| formula | case | functional | remark | initial-state O 1s core-level binding energy shift relative to the O average in the defect-free film [eV] | initial-state ΔBE(O 1s) vs. the same atom without the defect [eV] |
|---|---|---|---|---|---|
| InGaZnO4 in the amorphous phase | O atom (bonded to 2 Ga and 1 Zn; 3.44 Å from the defect) at an O vacancy (charge +2; the missing O was bonded to 2 Ga and 1 Zn; nearest metals Ga at 2.3 Å, Zn at 2.6 Å, Ga at 3.0 Å, Ga at 3.4 Å and Zn at 3.4 Å) | r²SCAN | not checked against measurements; a learned potential made the glass; without the cell's charged background, about 0.2 eV higher per unit of positive charge; with the core hole its sign may differ | -0.13 | -0.26 |